Simulation summary

InGaZnO$_4$ in the amorphous phase, O atom (bonded to 1 In, 1 Ga and 1 Zn; 2.46 Å from the defect) at an O vacancy holding one H (charge +1; as H on metal; the missing O was bonded to 2 Ga and 1 Zn; nearest metals Zn at 2.2 Å, Ga at 2.2 Å, Ga at 2.4 Å, Zn at 2.8 Å and Ga at 3.2 Å) by LAK on r2SCAN geometries (remark: such values missed their lab check; a learned potential made the glass) => quadrupole coupling C_Q of ¹⁷O 4.86 MHz